Computed values

Formula	Symmetry	Theory	Result
rhombohedral InFeF6	No. 148	r2SCAN+U	electron effective mass mn* (density of states) 20 mₑ; NC (300 K) 2.2e+21 cm^-3; energy difference from the first conduction band to the next with the same spin 0.00 eV; hole mass 2.0 mₑ; hole density-of-states effective mass 3.8 mₑ; valence-band effective DOS at 300 K 1.8e+20 cm^-3
orthorhombic ZnAg2RbF5	No. 71	DFT-r2SCAN	electron effective mass mn* (density of states) 0.48 mₑ; NC (300 K) 8.4e+18 cm^-3; energy distance from the lowest conduction band to the next 4.19 eV; hole mass 4.2 mₑ; hole density-of-states effective mass 8.6 mₑ; valence-band effective DOS at 300 K 6.4e+20 cm^-3
monoclinic TaOBr2Cl	No. 12	r2SCAN+rVV10	electron effective mass mn* (density of states) 4.8 mₑ; NC (300 K) 2.6e+20 cm^-3; energy distance from the lowest conduction band to the next 0.00 eV; hole mass 2.1 mₑ; hole density-of-states effective mass 5.2 mₑ; valence-band effective DOS at 300 K 3e+20 cm^-3
C2H2CaO4	P43212	r2SCAN+rVV10	electron effective mass mn* (density of states) 6.9 mₑ; NC (300 K) 4.6e+20 cm^-3; energy distance from the lowest conduction band to the next 0.00 eV; hole mass 9.2 mₑ; hole density-of-states effective mass 11 mₑ; valence-band effective DOS at 300 K 8.6e+20 cm^-3